HP₂O₂F₃ [P1̄, #2] by r2SCAN+D4 -> D_calc 2.13 g/cm³, E_hull (compound itself excluded from the hull) 77 meV/atom
CsRb3HgAs2 [P-3m1] by r2SCAN+rVV10 -> D_calc 4.05 g/cm³, E_hull (compound itself excluded from the hull) 46 meV/atom, atomisation energy per atom 1.95 eV/atom
Ra₃BaSi₂O₄ [P2₁/m, #11] by r²SCAN -> D_calc 6.43 g/cm³, atomisation energy per atom 5.01 eV/atom
CN₂S₂Cl [Cmmm, #65] by r2SCAN+D4 -> D_calc 1.61 g/cm³
ordered K₀.₅Na₀.₅InTe₂ [I422, #97] by r2SCAN+rVV10 -> D_calc 5.13 g/cm³, E_hull (compound itself excluded from the hull) 5 meV/atom, atomisation energy per atom 2.97 eV/atom
Rh2MnPb [Fm-3m] by GGA-PBE -> D_calc 11.86 g/cm³, E_hull (compound itself excluded from the hull) 91 meV/atom, atomisation energy per atom 4.64 eV/atom, DOS at the Fermi level 0.49 per eV per atom
NaNb3O8 [Pmmn] by r²SCAN -> D_calc 4.18 g/cm³, E_hull (compound itself excluded from the hull) 23 meV/atom, atomisation energy per atom 6.42 eV/atom
MgTi₂B₂O₂ [R3̄m, #166] by GGA-PBE -> D_calc 4.45 g/cm³, E_hull (compound itself excluded from the hull) 31 meV/atom, atomisation energy per atom 6.31 eV/atom, DOS at the Fermi level 0.25 per eV per atom
LiLuGe2O6 [P-31c] by r²SCAN -> D_calc 6.95 g/cm³, E_hull (compound itself excluded from the hull) 46 meV/atom, atomisation energy per atom 5.50 eV/atom
PbSbO₂I [Cmcm, #63] by vdW-DF-cx -> D_calc 7.57 g/cm³, E_hull (compound itself excluded from the hull) -62 meV/atom
rhombohedral ZnIn2S4 [R3m] by r²SCAN -> D_calc 4.33 g/cm³, E_hull (compound itself excluded from the hull) 69 meV/atom, atomisation energy per atom 3.34 eV/atom; vs measured: density = 4.42 g/cm³ ((III)a layered polytype)
Ag2CdSnSe4 [Pmn21], no spin by r2SCAN+rVV10 -> D_calc 5.76 g/cm³, atomisation energy per atom 3.13 eV/atom; vs measured: Ag2CdSnSe4 (orthorhombic, Cmc21): density = 5.821 g/cm³ (calculated from X-ray lattice parameters)
W₃P [I4̄2m, #121] by GGA-PBE -> D_calc 16.35 g/cm³, E_hull (compound itself excluded from the hull) 77 meV/atom, atomisation energy per atom 7.30 eV/atom, DOS at the Fermi level 0.60 per eV per atom
La₆Pd₇Bi₆ [Cm, #8], no spin by r²SCAN -> D_calc 9.31 g/cm³, atomisation energy per atom 4.49 eV/atom
CsMn₄As₃ [P3̄m1, #164] by r2SCAN+rVV10 -> D_calc 5.06 g/cm³, E_hull (compound itself excluded from the hull) 105 meV/atom, atomisation energy per atom 3.45 eV/atom
V₃Os₅Si [P3̄1m, #162] by r²SCAN -> D_calc 15.57 g/cm³, E_hull (compound itself excluded from the hull) 71 meV/atom, atomisation energy per atom 6.86 eV/atom, DOS at the Fermi level 0.67 per eV per atom